Calculated properties

PBEsol gives Mn$_2$Mo$_3$Ni$_3$Pt$_2$ (P4/mmm, no. 123) ((110) plane strained biaxially by -2%) a lattice parameter along the a axis of 2.682 angstrom, a cell parameter along the c axis of 18.07 angstrom, a D$_{calc}$ of 12.33 g cm⁻³, an avg. NN distance r$_{NN}$ of 2.537 angstrom, a shortest Mo nearest-neighbour distance of 2.560 angstrom and a maximum distance from Mo to its first-shell neighbors of 2.780 angstrom.
PBEsol predicts that HfNbF6 (Fm-3m) has a mean atomic volume of 17.5 Å^3/atom.